First-principles data

| Crystal | Space group | Theory | Remark | Energy of mixing from Sc2Ge2O7 and Sc2Sn2O7 in the C2/m structure [meV/atom] |
|---|---|---|---|---|
| Sc2SnGeO7 | Cm | r²SCAN | doubtful: the cell and its end members may not have kept one structure | -3.511 |